Relaxed structures from a DFT study of a free-standing (001) film of 8 cation layers cut from tetragonal (P42/nmc) Hf0.5Zr0.5O2; indexed on a 3.6 × 3.6 × 5.2 Å cell, Hf and Zr in alternate planes, with 2 H2O taken up on each face per 26 Å² cell

They can include metastable forms, forms that only their symmetry keeps from distorting, and reference structures, such as a clean host or a free molecule. Many lattices were held, and may come from another functional. Learned potentials proposed many of the starting structures, and made any amorphous part.

A film (8 H, 8 Hf, 36 O and 8 Zr atoms), relaxed in r2SCAN+rVV10:
60
Lattice="5.0628 0 0 0 5.0632 0 0 0 35.9" pbc="T T F"
H 3.752 1.25 6.995
H 1.201 1.391 7.009
H 2.638 2.809 7.738
H 0.104 4.842 7.717
O 4.111 0.953 7.835
O 1.561 1.665 7.856
O 0.81 4.188 7.944
O 3.357 3.455 7.954
Hf 4.985 2.598 9.07
Zr 2.455 5.058 9.066
O 1.051 1.133 10.281
O 3.594 1.463 10.261
O 1.341 3.65 10.326
O 3.887 4.002 10.337
Hf 5.041 0.03 11.608
Zr 2.508 2.556 11.605
O 3.82 1.093 12.862
O 1.275 1.496 12.883
O 3.721 3.618 12.904
O 1.177 4.031 12.886
Zr 2.507 0.028 14.141
Hf 5.039 2.563 14.138
O 1.21 1.087 15.411
O 3.754 1.508 15.389
O 1.255 3.616 15.4
O 3.799 4.039 15.42
Hf 5.042 0.03 16.681
Zr 2.51 2.562 16.681
O 3.779 1.08 17.935
O 1.236 4.043 17.942
O 1.235 1.511 17.958
O 3.78 3.611 17.965
Zr 2.511 0.031 19.219
Hf 5.043 2.562 19.219
O 1.257 1.085 20.5
O 3.802 1.507 20.48
O 1.21 3.618 20.49
O 3.754 4.039 20.511
Hf 5.041 0.031 21.762
Zr 2.509 2.56 21.759
O 3.722 1.088 22.996
O 1.178 1.499 23.014
O 3.822 3.625 23.038
O 1.277 4.028 23.017
Zr 2.51 0.025 24.295
Hf 5.044 2.563 24.292
O 1.345 1.119 25.574
O 3.891 1.471 25.563
O 1.055 3.666 25.619
O 3.598 3.995 25.639
Hf 4.989 0.067 26.83
Zr 2.459 2.527 26.834
O 3.362 0.925 27.947
O 0.815 1.657 27.956
O 1.566 4.198 28.044
O 4.116 3.486 28.065
H 2.644 0.279 28.162
H 0.109 2.311 28.183
H 3.757 3.782 28.905
H 1.206 3.924 28.891

A film (8 H, 8 Hf, 36 O and 8 Zr atoms), relaxed in r2SCAN+rVV10:
60
Lattice="5.0628 0 0 0 5.0632 0 0 0 35.8" pbc="T T F"
H 4.146 0.939 7.001
H 0.959 4.119 7.001
H 1.634 1.612 7.21
H 3.473 3.45 7.209
O 3.575 1.522 7.512
O 1.531 3.538 7.513
O 1.073 1.061 7.791
O 4.033 3.999 7.793
Hf 0.019 2.527 8.896
Zr 2.55 5.06 8.912
O 3.932 1.164 9.992
O 1.167 3.894 9.993
O 1.342 1.32 10.358
O 3.755 3.737 10.359
Hf 0.016 5.061 11.443
Zr 2.547 2.53 11.485
O 3.777 1.28 12.538
O 1.315 3.777 12.538
O 1.211 1.219 12.961
O 3.879 3.84 12.962
Hf 0.011 2.526 14.03
Zr 2.543 5.058 14.034
O 3.82 1.273 15.093
O 1.258 3.787 15.093
O 1.278 1.253 15.552
O 3.798 3.807 15.553
Zr 2.537 2.53 16.619
Hf 0.006 5.062 16.602
O 3.806 1.246 17.665
O 1.262 3.809 17.665
O 1.262 1.277 18.135
O 3.805 3.777 18.137
Hf 0 2.524 19.199
Zr 2.531 5.057 19.183
O 3.79 1.271 20.249
O 1.271 3.78 20.249
O 1.249 1.25 20.707
O 3.811 3.8 20.708
Zr 2.53 2.525 21.767
Hf 5.061 5.057 21.77
O 3.861 1.3 22.84
O 1.192 3.744 22.839
O 1.295 1.239 23.262
O 3.757 3.804 23.262
Zr 2.524 5.051 24.316
Hf 5.056 2.52 24.358
O 3.73 1.198 25.442
O 1.318 3.842 25.442
O 1.141 1.351 25.807
O 3.906 3.686 25.808
Zr 2.523 2.519 26.889
Hf 5.054 5.052 26.904
O 4.001 1.454 28.01
O 1.039 3.581 28.008
O 1.499 0.996 28.288
O 3.541 4.04 28.288
H 3.44 0.903 28.59
H 1.599 4.13 28.591
H 0.928 1.577 28.799
H 4.114 3.459 28.799

A film (8 H, 8 Hf, 36 O and 8 Zr atoms), relaxed in r2SCAN+rVV10:
60
Lattice="5.0628 0 0 0 5.0632 0 0 0 35.9" pbc="T T F"
H 3.692 1.271 6.997
H 1.14 1.412 7.015
H 2.579 2.83 7.742
H 0.045 4.862 7.72
O 4.051 0.974 7.837
O 1.501 1.686 7.862
O 3.298 3.476 7.957
O 0.75 4.209 7.95
Zr 2.396 0.015 9.07
Hf 4.925 2.617 9.075
O 0.991 1.151 10.287
O 3.534 1.48 10.264
O 1.283 3.667 10.33
O 3.828 4.019 10.341
Hf 4.985 0.043 11.613
Zr 2.446 2.569 11.609
O 3.764 1.104 12.868
O 1.22 1.503 12.89
O 3.659 3.628 12.909
O 1.114 4.038 12.892
Zr 2.45 0.035 14.147
Hf 4.979 2.569 14.143
O 1.145 1.093 15.415
O 3.69 1.511 15.395
O 1.2 3.622 15.405
O 3.745 4.042 15.424
Hf 4.984 0.033 16.688
Zr 2.449 2.565 16.686
O 3.728 1.083 17.947
O 1.183 1.513 17.964
O 3.713 3.613 17.971
O 1.169 4.045 17.95
Zr 2.452 0.03 19.226
Hf 4.98 2.561 19.224
O 1.187 1.083 20.503
O 3.733 1.51 20.493
O 1.163 3.616 20.489
O 3.708 4.042 20.513
Hf 4.985 0.032 21.77
Zr 2.445 2.564 21.765
O 3.687 1.086 23.027
O 1.134 1.504 23.024
O 3.755 3.618 23.044
O 1.216 4.036 23.012
Zr 2.454 0.023 24.304
Hf 4.971 2.55 24.3
O 1.291 1.121 25.579
O 3.827 1.501 25.624
O 1.042 3.655 25.576
O 3.598 4.036 25.639
Hf 5.008 0.061 26.84
Zr 2.405 2.591 26.842
O 0.816 1.698 27.967
O 1.524 4.246 27.958
O 3.378 0.918 28.062
O 4.06 3.466 28.068
H 0.172 2.416 28.19
H 2.178 4.949 28.191
H 3.682 1.303 28.888
H 3.776 3.848 28.903

A film (8 H, 8 Hf, 36 O and 8 Zr atoms), relaxed in r2SCAN+rVV10:
60
Lattice="5.0628 0 0 0 5.0632 0 0 0 37" pbc="T T F"
O 2.435 1.369 7.018
H 3.402 1.475 7.047
H 0.428 3.855 7.029
H 2.032 2.258 7.154
O 0.909 3.619 7.828
O 0.044 1.158 8.192
H 4.105 4.985 8.266
O 3.462 4.233 8.451
Zr 1.669 0.28 8.97
Hf 4.633 2.75 9.39
O 2.914 1.693 9.748
O 1.07 3.934 10.394
O 0.598 1.362 10.74
O 3.765 3.625 11.159
Zr 2.193 2.417 11.661
Hf 5.015 4.919 12.069
O 3.424 1.073 12.516
O 1.467 3.833 13.058
O 1.035 1.327 13.384
O 4.127 4.046 13.792
Zr 2.6 0.254 14.349
Hf 0.353 2.802 14.722
O 3.893 1.531 15.263
O 1.823 3.889 15.714
O 1.482 1.335 16.03
O 4.423 3.795 16.381
Zr 3.037 2.411 17.028
Hf 0.668 4.955 17.354
O 4.57 1.467 17.987
O 1.975 3.677 18.348
O 1.975 1.145 18.651
O 4.57 3.999 19.012
Hf 0.669 2.424 19.645
Zr 3.038 4.943 19.971
O 4.423 1.265 20.619
O 1.483 3.867 20.969
O 1.824 1.358 21.285
O 3.894 4.063 21.736
Hf 0.354 0.271 22.277
Zr 2.601 2.787 22.65
O 4.129 1.515 23.207
O 1.036 3.859 23.615
O 1.468 1.302 23.942
O 3.425 3.606 24.483
Hf 5.016 2.389 24.93
Zr 2.195 4.95 25.338
O 3.766 1.095 25.84
O 0.6 3.896 26.259
O 1.072 1.404 26.605
O 2.917 4.226 27.252
Hf 4.635 0.22 27.609
Zr 1.671 2.813 28.029
O 3.464 1.703 28.548
H 4.107 2.454 28.734
O 0.046 3.691 28.808
O 0.911 1.089 29.171
H 2.035 4.79 29.846
H 0.43 1.324 29.971
O 2.438 3.901 29.982
H 3.404 4.007 29.953

A film (8 H, 8 Hf, 36 O and 8 Zr atoms), relaxed in r2SCAN+rVV10:
60
Lattice="5.0628 0 0 0 5.0632 0 0 0 35.9" pbc="T T F"
H 3.822 3.688 7.008
H 1.271 3.83 6.985
H 4.92 0.238 7.709
H 2.384 2.271 7.736
O 0.913 4.126 7.825
O 4.214 0.891 7.939
O 1.665 1.624 7.948
O 3.463 3.415 7.856
Zr 2.568 0.023 9.062
Hf 0.039 2.483 9.065
O 1.138 1.083 10.337
O 3.681 1.434 10.317
O 1.43 3.619 10.251
O 3.972 3.948 10.283
Zr 2.519 2.532 11.6
Hf 5.043 5.058 11.605
O 3.849 1.06 12.878
O 1.307 1.473 12.907
O 3.747 3.595 12.887
O 1.205 3.999 12.853
Zr 2.517 0 14.141
Hf 5.049 2.529 14.134
O 1.227 1.053 15.427
O 3.768 1.477 15.391
O 1.276 3.584 15.379
O 3.817 4.006 15.416
Zr 2.516 2.53 16.678
Hf 5.047 5.062 16.682
O 3.79 1.048 17.936
O 1.25 4.012 17.927
O 1.25 1.481 17.973
O 3.79 3.58 17.964
Hf 5.045 2.529 19.217
Zr 2.516 5.061 19.221
O 1.275 1.05 20.521
O 3.816 1.473 20.484
O 1.225 3.583 20.473
O 3.766 4.006 20.509
Zr 2.515 2.529 21.759
Hf 5.047 5.058 21.766
O 3.743 1.06 23.012
O 1.202 1.465 23.047
O 3.845 3.589 23.022
O 1.304 4.002 22.993
Hf 5.039 2.522 24.295
Zr 2.516 5.061 24.3
O 1.426 1.084 25.649
O 3.968 1.413 25.616
O 1.133 3.611 25.563
O 3.676 3.962 25.583
Zr 2.564 2.551 26.837
Hf 0.035 5.011 26.835
O 3.459 0.879 28.043
O 4.21 3.419 27.961
O 1.661 4.151 27.952
O 0.909 1.59 28.075
H 4.916 2.766 28.191
H 2.38 4.798 28.164
H 3.818 1.153 28.89
H 1.268 1.294 28.915

A film (8 H, 8 Hf, 36 O and 8 Zr atoms), relaxed in r2SCAN+rVV10:
60
Lattice="5.0628 0 0 0 5.0632 0 0 0 35.6" pbc="T T F"
H 3.829 3.706 7.019
H 1.275 3.798 6.999
H 4.924 0.25 7.7
H 2.39 2.255 7.724
O 0.891 4.106 7.823
O 4.221 0.902 7.938
O 1.672 1.609 7.944
O 3.442 3.425 7.851
Zr 2.565 0.02 9.058
Hf 0.036 2.48 9.067
O 1.09 1.126 10.332
O 3.634 1.377 10.321
O 1.471 3.664 10.258
O 4.016 3.896 10.283
Zr 2.527 2.531 11.598
Hf 5.05 5.053 11.607
O 4.013 1.221 12.883
O 1.466 1.309 12.893
O 1.048 3.829 12.863
O 3.594 3.756 12.877
Zr 2.53 0.001 14.14
Hf 0.001 2.527 14.136
O 1.041 1.248 15.411
O 3.59 1.28 15.406
O 1.468 3.777 15.398
O 4.017 3.811 15.405
Zr 2.527 2.531 16.677
Hf 5.057 5.062 16.683
O 1.037 3.797 17.949
O 3.583 3.798 17.948
O 1.472 1.266 17.95
O 4.019 1.266 17.952
Zr 2.528 0.001 19.222
Hf 5.059 2.532 19.218
O 3.587 1.25 20.5
O 1.039 1.282 20.49
O 1.467 3.816 20.499
O 4.016 3.784 20.489
Hf 5.058 0.002 21.762
Zr 2.527 2.533 21.761
O 1.464 1.231 23.016
O 4.012 1.302 23.028
O 1.042 3.766 23.028
O 3.588 3.838 23.015
Zr 2.527 0.003 24.301
Hf 5.057 2.535 24.295
O 3.606 1.168 25.603
O 1.061 1.369 25.587
O 3.992 3.703 25.586
O 1.446 3.905 25.604
Hf 5.058 0.005 26.834
Zr 2.526 2.536 26.843
O 1.549 1.022 28.07
O 4.097 1.505 28.082
O 0.956 3.569 28.083
O 3.503 4.053 28.07
H 3.497 0.946 28.601
H 0.947 1.58 28.588
H 4.105 3.494 28.589
H 1.555 4.128 28.601

A film (8 H, 8 Hf, 36 O and 8 Zr atoms), relaxed in r2SCAN+rVV10:
60
Lattice="5.0628 0 0 0 5.0632 0 0 0 36.6" pbc="T T F"
H 1.297 3.721 7.006
H 3.865 3.652 7.187
H 4.957 0.206 7.719
O 0.91 4.048 7.822
H 2.393 2.22 7.894
O 4.258 0.838 8.017
O 3.474 3.373 8.021
O 1.678 1.557 8.068
Hf 0.057 2.444 9.163
Zr 2.585 5.049 9.153
O 1.477 3.611 10.235
O 3.656 1.388 10.332
O 1.156 1.126 10.54
O 3.977 3.859 10.508
Hf 5.034 0.005 11.718
Zr 2.533 2.534 11.705
O 3.872 1.204 12.846
O 1.182 3.875 12.803
O 1.35 1.379 13.17
O 3.698 3.711 13.16
Zr 2.521 0.016 14.271
Hf 5.055 2.542 14.258
O 3.75 1.334 15.349
O 1.288 3.763 15.334
O 1.22 1.247 15.761
O 3.818 3.85 15.761
Hf 5.046 0.02 16.849
Zr 2.518 2.549 16.825
O 3.798 1.264 17.898
O 1.238 3.839 17.891
O 1.264 1.316 18.361
O 3.772 3.787 18.365
Zr 2.517 0.02 19.418
Hf 5.051 2.552 19.417
O 3.79 1.297 20.465
O 1.247 3.807 20.462
O 1.247 1.274 20.952
O 3.791 3.83 20.966
Hf 5.052 0.024 22.003
Zr 2.522 2.545 22.003
O 3.803 1.284 23.044
O 1.236 3.815 23.042
O 1.258 1.283 23.538
O 3.782 3.811 23.57
Zr 2.507 0.008 24.608
Hf 0.002 2.554 24.577
O 3.798 1.304 25.631
O 1.269 3.772 25.62
O 1.235 1.271 26.106
O 3.824 3.817 26.203
Hf 4.987 0.123 27.201
Zr 2.5 2.518 27.169
O 3.447 1.016 28.144
O 1.62 4.25 28.157
H 2.335 4.955 28.188
O 0.867 1.748 28.602
O 4.221 3.539 28.75
H 4.94 2.781 28.874
H 1.307 1.377 29.371
H 3.931 3.895 29.594

A film (8 H, 8 Hf, 36 O and 8 Zr atoms), relaxed in r2SCAN+rVV10:
60
Lattice="5.0628 0 0 0 5.0632 0 0 0 37.1" pbc="T T F"
H 2.117 1.33 7.005
O 4.075 3.79 7.022
H 5.042 3.898 7.041
H 3.671 4.681 7.134
O 2.59 1.061 7.799
O 1.705 3.627 8.164
H 0.711 2.434 8.307
O 0.061 1.687 8.512
Hf 3.329 2.738 8.97
Zr 1.233 0.137 9.371
O 4.556 4.174 9.72
O 2.786 1.314 10.376
O 2.288 3.789 10.695
O 0.429 0.922 11.242
Hf 3.842 4.867 11.636
Zr 1.631 2.315 12.066
O 5.045 3.476 12.443
O 3.208 1.236 13.043
O 2.716 3.82 13.328
O 0.834 1.584 13.92
Hf 4.254 2.737 14.303
Zr 2.058 0.201 14.731
O 0.42 4.096 15.131
O 3.631 1.289 15.708
O 3.142 3.768 15.984
O 1.26 0.942 16.588
Hf 4.682 4.853 16.969
Zr 2.482 2.324 17.396
O 0.849 3.498 17.803
O 4.057 1.242 18.373
O 3.568 3.825 18.646
O 1.686 1.586 19.255
Hf 0.045 2.74 19.635
Zr 2.907 0.204 20.061
O 1.275 4.095 20.47
O 4.482 1.287 21.037
O 3.993 3.766 21.31
O 2.114 0.94 21.925
Hf 0.469 4.854 22.301
Zr 3.331 2.328 22.726
O 1.696 3.494 23.134
O 4.906 1.248 23.695
O 4.416 3.832 23.978
O 2.548 1.602 24.604
Hf 0.89 2.735 24.968
Zr 3.759 0.206 25.395
O 2.105 4.114 25.802
O 0.264 1.271 26.342
O 4.828 3.741 26.644
O 3.004 0.91 27.307
Hf 1.321 4.854 27.639
Zr 4.133 2.389 28.072
O 2.47 3.431 28.485
H 1.516 2.206 28.773
O 0.869 1.447 28.922
O 5.034 4.065 29.23
H 4.003 0.341 29.889
O 3.57 1.219 30.043
H 0.514 3.797 29.979
H 2.615 1.064 30.095

A film (8 H, 8 Hf, 36 O and 8 Zr atoms), relaxed in r2SCAN+rVV10:
60
Lattice="5.0628 0 0 0 5.0632 0 0 0 37.2" pbc="T T F"
H 3.833 1.511 6.997
O 2.925 1.333 7.267
H 1.014 3.829 7.344
H 2.493 2.211 7.47
O 1.561 3.515 8.073
O 4.134 4.127 8.35
H 0.094 0.331 8.471
O 0.725 1.084 8.617
Zr 2.644 0.046 9.209
Hf 0.078 2.841 9.576
O 3.342 1.791 10.003
O 1.363 4.184 10.612
O 3.897 4.113 10.909
O 0.822 1.773 11.298
Zr 2.628 2.751 11.877
Hf 0.133 0.074 12.2
O 3.409 1.09 12.726
O 1.392 3.78 13.241
O 3.939 3.793 13.509
O 0.89 1.118 13.899
Zr 2.673 0.103 14.516
Hf 0.16 2.777 14.823
O 3.485 1.752 15.398
O 1.406 4.122 15.859
O 3.946 4.154 16.132
O 1.013 1.669 16.473
Zr 2.666 2.774 17.14
Hf 0.177 0.075 17.449
O 3.845 1.438 18.126
O 1.261 3.685 18.467
O 3.798 3.916 18.735
O 1.214 1.1 19.075
Hf 4.883 2.462 19.752
Zr 2.393 4.826 20.062
O 4.047 0.868 20.727
O 1.113 3.447 21.069
O 3.653 3.478 21.343
O 1.574 0.786 21.803
Hf 4.899 4.824 22.378
Zr 2.385 2.435 22.687
O 4.169 1.42 23.302
O 1.118 3.808 23.693
O 3.665 3.821 23.959
O 1.649 1.448 24.475
Hf 4.924 2.464 25
Zr 2.429 4.85 25.325
O 4.235 0.765 25.903
O 1.16 3.488 26.292
O 3.694 3.417 26.588
O 1.715 0.746 27.198
Hf 4.979 4.76 27.624
Zr 2.413 2.492 27.99
O 4.332 1.453 28.585
H 4.963 2.207 28.729
O 0.922 3.474 28.85
O 3.495 4.086 29.126
H 2.563 0.329 29.732
O 2.131 1.206 29.934
H 4.04 3.772 29.855
H 1.223 1.029 30.203
